First-principles data

At the r2SCAN meta-GGA level, Sc10Sb3Te3 in P-62m, no. 189 shows an orbital-resolved DOS at EF for Sc 3d (eV⁻¹ per Sc atom) of 0.66, an orbital-resolved DOS at EF for Sb 5s (eV⁻¹ per Sb atom) of 0.003, an orbital-resolved DOS at EF for Sb 5p (eV⁻¹ per Sb atom) of 0.060, an orbital-resolved DOS at EF for Te 5s (eV⁻¹ per Te atom) of 0.004 and an orbital-resolved DOS at EF for Te 5p (eV⁻¹ per Te atom) of 0.054.